compound, symmetry, system, theory, theoretical bandgap [eV]
SbScZn2, I4/mmm, -, HISS, 0.00
Cd3STe4Zn2, R3m, -, r2SCAN50+SOC, 3.16
AgS2Sc, P3m1, -, HSE, 2.58
La6Cu3Ni, Amm2, +1% uniaxial strain along [010], HSE, 0.00